{"formula": "InGaZnO₄ in the amorphous phase", "case": "Zn atom (bonded to 4 O; 2.63 Å from the defect) at interstitial H (charge -1; as a hydroxyl; nearest metals In at 2.6 Å, Zn at 2.6 Å, Ga at 2.7 Å, In at 2.7 Å and In at 2.7 Å)", "xc": "r²SCAN", "remark": "not checked against measurements; a learned potential made the glass; metals trap two of the electrons, and in HSE06 such forms are almost never as stable as charge +1; without the cell's charged background, about 0.2 eV higher per unit of positive charge; with the core hole its sign may differ", "initial-state Zn 1s core-level binding energy shift relative to the Zn average in the defect-free film [eV]": 0.43, "change in the atom's initial-state Zn 1s binding energy on introducing the defect [eV]": 0.21}